First-principles data

film of ferroelectric orthorhombic ZrO2(110) on CuGaS2(110), coincidence cell 2; r2SCAN+rVV10 with HSE06 band edges; band offset VBM(ZrO2) − VBM(CuGaS2) -2.91 eV; band offset CBM(ZrO2) − CBM(CuGaS2) 0.411 eV
film of NaBr(110) on InGa3N4(010) [wurtzite (11-20)]; r2SCAN+rVV10 with HSE06 band edges; band offset VBM(NaBr) − VBM(InGa3N4) -1.85 eV; band offset CBM(NaBr) − CBM(InGa3N4) 1.30 eV
film of Ca2V2O7(001) on BaB2Se6(001); r2SCAN+rVV10 with HSE06 band edges; band offset VBM(Ca2V2O7) − VBM(BaB2Se6) -2.77 eV; band offset CBM(Ca2V2O7) − CBM(BaB2Se6) -0.855 eV
film of MoO3(100) on tetragonal PbTiO3(210); r2SCAN+rVV10 with HSE06 band edges; band offset VBM(MoO3) − VBM(PbTiO3) -2.63 eV; band offset CBM(MoO3) − CBM(PbTiO3) -2.28 eV
film of Cu2HgSiTe4(110) on BaSiO3(001); r2SCAN+rVV10 with HSE06 band edges; band offset VBM(Cu2HgSiTe4) − VBM(BaSiO3) 2.70 eV; band offset CBM(Cu2HgSiTe4) − CBM(BaSiO3) -3.07 eV
Pnma BaCO3(001) on Fd-3m Si(110), fit 3; r2SCAN+rVV10 with HSE06 band edges; band offset VBM(BaCO3) − VBM(Si) -0.945 eV; band offset CBM(BaCO3) − CBM(Si) 4.20 eV
Cmcm InPO4(011) on Fm-3m MgSe(100); r2SCAN+rVV10 with HSE06 band edges; band offset VBM(InPO4) − VBM(MgSe) -2.21 eV; band offset CBM(InPO4) − CBM(MgSe) -0.214 eV
film of CaZn2As2(10-11) on InP(110), coincidence cell 3; r2SCAN+rVV10 with HSE06 band edges; band offset VBM(CaZn2As2) − VBM(InP) 0.952 eV; band offset CBM(CaZn2As2) − CBM(InP) 0.784 eV